Calculated properties

the In3GaN2As2(0 1 0) surface (space group #8) (7.7 Å thick film) was studied in PET-OMAD-S+D3(BJ) (machine-learned potential), where its surface energy per unit area equals 1.0 J/m².
intermetallic KNa2 (space group #194) was studied in mTASK, where its DOS within ~0.4 eV of EF equals 0.474 states/eV per atom.
Within DFT-r2SCAN, antimony incorporated on the hafnium sublattice (site 1 of 2) in Pb3Hf2TiO9 (lead hafnium titanium oxide) (space group #156) (substitution level 1/4) is found to have a cell length a of 5.760 Å and a relative change in volume per atom of 0.975 %.
A neutral vacancy on the aluminum sublattice (site 5 of 6) in intermetallic NiAgCu2Al6 (space group #8) (supercell size: 30 atoms, reference: pure elements) was studied in DFT-PBEsol, where its E_form equals 0.8 eV.
Within DFT-HSE06, the InAl3AsSb3(0 1 0) surface (space group #8) (8.7 Å thick film) is found to have an average nearest-neighbor distance ⟨dNN⟩ of 2.579 Å, a film thickness (nucleus to nucleus) of 7.516 Å and a smallest interatomic separation of 2.436 Å.
Within CAM-B3LYP, MnVP2O8F2 (space group P-1) is found to have a calculated largest energy gap near the Fermi level of 5.556 eV, a calculated gap between the highest occupied and lowest unoccupied levels of 5.556 eV and a largest local spin magnetic moment μ_spin of 3.470 Bohr magnetons.
the Ba2PN3(1 1 0) surface (space group #63) (16.4 Å thick film) was studied in TASK (remark: doubtful: the result may have an error that comes from the set-up or the analysis), where its calculated direct gap Eg,dir equals 1.803 eV.
Within SevenNet-l3i5 (machine-learned potential), intermetallic VPd3 (space group #194) is found to have a formation energy per atom of -0.2 eV per atom.